Computed values

wurtzite GaN [P6$_{3}$mc], Ge$_{i}$ diffusion, 4+ charge state
functional: HSE06
remark: In r2SCAN a form with the displaced host atom further from the guest, or the host further rearranged, lies up to 0.5 eV below the lowest compact form
energy barrier for migration within the (0 0 1) plane: 1.86 eV

Mo$_{4}$O$_{15}$Y$_{2}$ [P2$_{1}$/c], molybdenum self-interstitial (Mo$_{i}$)
functional: r²SCAN with HSE06 band edges
emission bandwidth at room temperature for electron capture by a center of charge +4: 0.57 eV

C54 Ge$_{2}$Ti, neutral vacant germanium site (Vac$_{Ge}$), Ge-rich
functional: r2SCAN
formation energy: 1.47 eV

La2Mo3O12 [P-421m], neutral O vacancy, site 8f at 0.01 0.77 0.7, O-rich
functional: r2SCAN
formation energy: 5.06 eV

BaCrN$_{3}$(001) slab [P2$_{1}$/m], N termination above N and Ba
functional: r2SCAN
work function: 2.64 eV

F$_{10}$NbSb [P-1], neutral vacant fluorine site (Vac$_{F}$), site 2i at 0.48 0.7 0.52, F-rich
functional: r²SCAN+rVV10
formation energy: 3.94 eV

GaSb-I, vacancy–tellurium defect pair (Vac$_{Sb}$–Te$_{Sb}$)
functional: r2SCAN
remark: the host may rearrange around Te_Sb–v_Sb(+2); Te_Sb–v_Sb(0) can rearrange into a lower defect; the host may rearrange around Te_Sb–v_Sb(0); Te_Sb–v_Sb can rearrange into a lower defect
(0/2+) charge transition level above the VBM: -0.15 eV

AgAs$_{2}$LaZn(11-20) slab [P3m1], AgAs2LaZn termination above AgAs2LaZn
functional: r2SCAN
azimuthally averaged tensile surface stress: 0.6 N/m

β-As$_{2}$Ni$_{2}$O$_{7}$(010) slab, Ni termination above 2 O
functional: r²SCAN+U
occupied surface-state energy relative to the VBM: 0.50 eV
azimuthally averaged tensile surface stress: 0.6 N/m

BN, C migration by the vacancy mechanism, zinc-blende, on N's site, paired with a vacancy of N, charge 0
functional: CCSD(T) embedded in RPA+
remark: this method missed its lab check
3D migration barrier: 7.33 eV

La4Zr3O12 [P1], Nd on La's site, site 1a at 0.56 0.09 0.26, in the growth that favours it most
functional: r²SCAN with HSE06 band edges
remark: further charges may be stable
charge-state 0 formation energy (E$_{F}$ at the VB maximum): -0.05 eV

Sc$_{0.65}$In$_{0.35}$NbO$_{4}$ [P2/c], random mixed crystal
functional: HSE06
computed E$_{g}$: 5.04 eV

m-HfO$_{2}$, silicon–sulfur defect pair (Si$_{Hf}$–S$_{O}$)
functional: r2SCAN
remark: a level of S_O–Si_Hf may be missing
metastable (5+/6+) charge transition level above the VBM: 0.29 eV
metastable (2+/3+) charge transition level above the VBM: 0.39 eV
metastable (+/2+) charge transition level above the VBM: 1.84 eV
metastable (0/+) charge transition level above the VBM: 0.74 eV
metastable (−/0) charge transition level above the VBM: 4.56 eV

alpha-ClCs(321) slab [Pm-3m], ClCs termination above ClCs
functional: r²SCAN+rVV10
occupied surface-state energy relative to the VBM: 0.21 eV
azimuthally averaged tensile surface stress: 0.2 N/m

baddeleyite (O$_{2}$Zr), silicon atom occupying a zirconium lattice site (Si$_{Zr}$)
functional: HSE06
net spin magnetic moment m$_{s}$ at defect charge +1: 1 μ_B
net spin magnetic moment m$_{s}$ at defect charge 0: 0 μ_B
net spin magnetic moment m$_{s}$ at defect charge -1: 1 μ_B

Sr3Si2As4 [C2/c], interstitial H
functional: r²SCAN+rVV10 with HSE06 band edges
(−/+) charge transition level above the VBM: 0.96 eV
(−/+) charge transition level below the CBM: 0.53 eV